Calculated properties

At the DFT-PBEsol level, BaNb$_{2}$O$_{6}$Sn [#123] (biaxially strained by -2% in the (001) plane) shows a volume of 13 Å³/atom.